Computed values

wurtzite AlN in No. 186, Ti-Sc pair (Ti_Al–Sc_Al), charge -1, spin 1, about Cs symmetry, nucleus: Ti with 4 N at 2.03 to 2.22 Å, part of the defect and with the most spin; r²SCAN on HSE06 geometries (remark: transition-metal guests' couplings missed their lab check; the orbital term is left out, and may be large; in a test radical the isotropic part was over 25% off the all-electron value); ⁴⁷Ti anisotropic hyperfine coupling b (A∥ = a + 2b): -4.42 MHz
tetragonal SrTiO3 in I4/mcm, Mo on Ti's site, charge 0, spin 1, about C4h symmetry, nucleus: Ti with 6 O at 1.88 to 1.99 Å, 3.9 Å from the atom with the most spin, mean of 2 alike; r²SCAN on HSE06 geometries (remark: hardly checked against measurements for such a metal; some of the distortion may be the host's own; the orbital term is left out, and may be large; in a test radical the isotropic part was over 25% off the all-electron value); ⁴⁷Ti anisotropic hyperfine coupling b (A∥ = a + 2b): -0.38 MHz